Computed values

Calculations on CuMnZr4 (P4/mmm) with DFT (PBEsol) yield a volume of 18 Å³ per atom.

Calculations on Cu2Co (P-3m1) with mBEEF yield a density of states within about 0.2 eV of the Fermi level of 0.568 states/eV per atom, a mean Fermi velocity of 5.013 10⁵ m/s, a spin polarisation near the Fermi level of -51.61 % and a largest spin moment on one atom of 1.839 μB.

Calculations on NbBi2LiO6 (R3) with MACE-MPA-0 (machine-learned potential) yield a shear modulus (Hill average) of 25.10 GPa, a Young's modulus (Hill average) of 64.68 GPa, an elastic constant C11 of 128.8 GPa, an elastic constant C12 of 68.01 GPa, an elastic constant C13 of 12.40 GPa and an elastic constant C33 of 65.86 GPa.

Calculations on ZnSnPbSe3 (P3m1) with HSE06 hybrid DFT yield a density of 5.292 g/cm³, a mean distance to the nearest neighbour of 2.664 Å, a lattice constant a of 4.050 Å, a lattice constant c of 13.88 Å and a mean distance from the Sn site to its 4 nearest neighbours of 2.996 Å.

Calculations on NpAsTe (P4/nmm) (+1% uniaxial strain along [001]) with HSE06 hybrid DFT yield a calculated band gap of 0.0 eV.

With DFT-LDA, we obtain for AlGaCo2Mn2Ti2 (P-4m2) a density of states within about 0.2 eV of the Fermi level of 1.065 states/eV per atom, a spin polarisation near the Fermi level of -81.34 %, a shear modulus (Hill average) of 106.8 GPa, a Young's modulus (Hill average) of 274.8 GPa, an elastic constant C11 of 363.0 GPa and an elastic constant C12 of 125.1 GPa.

Calculations on PdPt2Co (P4/mmm) (all spins aligned parallel) with PBEsol+SOC yield a largest spin moment on one atom of 1.887 μB and a largest orbital moment on one atom, in size of 0.082 μB.

With MACE-MPA-0 (machine-learned potential), we obtain for ZnCuCsSe2 (Cmme) a bulk modulus of 17 GPa.